First-principles data

Crystal; Space group; System; Functional; Remark; Ionization potential [eV]
lithium hafnium chloride; R-3; 2D sheet, 3 layers; vdW-DF2; -; 8.46
(11-20)-oriented ZnCdMg2O4 surface; P3m1; 8.3 Å film; r2SCAN; -; 5.70
ScGeBiTe4; R3m; 2D sheet, 1 layer; HSE06; doubtful; 6.07
Pb2Sn2SeTe3; C2/m; (010) surface, 4.4 Å film; r2SCAN; -; 4.69
(001)-oriented TlKCl4 surface; I4_1/a; 11.3 Å film; HSE12s; -; 8.85
HgI2; -; sheet; HSE06; -; 7.08
(010)-oriented BiCaO3 surface; P2_1/c; 9.0 Å film; r2SCAN; -; 5.66
(110)-oriented Ca2Ge3O8 surface; C2/m; 15.4 Å film; HISS; -; 8.57
(11-20)-oriented Ga4BAs3Sb2 surface; R3m; 6.0 Å film; PBEsol; -; 4.87
(100)-oriented AlAgMg2Se4 surface; I-42m; 8.9 Å film; r2SCAN; -; 6.12
LaIrO4; P21/c; (001) surface, 3.7 Å film; r2SCAN+rVV10; -; 4.82
Ge4Se3Te; P2_1/m; 2D sheet, 2 layers; rev-vdW-DF2; -; 4.68
(110)-oriented Hg2SeTe surface; I-42d; 9.0 Å film; HSEsol; -; 5.60
MnCaCl4; P2/m; 2D sheet, 2 layers; rVV10; -; 6.58
Bi2ScSbSe6; -; 2D sheet; HISS; doubtful; 6.34
MgZn3O4; P21/m; (010) surface, 7.5 Å film; PBEsol; -; 4.83
(100)-oriented Sn4CdSe5 surface; I4/mmm; 8.4 Å film; PBEsol; -; 4.76
(001)-oriented K5HBr4 surface; I4/mmm; 16.0 Å film; HSE06; -; 5.03
(010)-oriented Ca5As4P4 surface; C2/m; 12.1 Å film; r2SCAN+D3(BJ); -; 3.79
(110)-oriented Al2Cs2P2S surface; C2/m; 11.2 Å film; LDA; -; 3.40
(010)-oriented Cd2STe surface; Pmc2_1; 15.0 Å film; r2SCAN; -; 5.45
(001)-oriented BeRbF3 surface; P2_12_12_1; 6.3 Å film; HSEsol; -; 8.83
YMoN3; Ama2; (010) surface, 14.4 Å film; HSEsol; -; 5.38
(11-20)-oriented LaLi2NaP2 surface; P-3m1; 10.7 Å film; MS1; -; 3.86